Within HSE, Ba₅As₃ [C2/m] is found to have a calculated band-gap energy of 0.00 eV.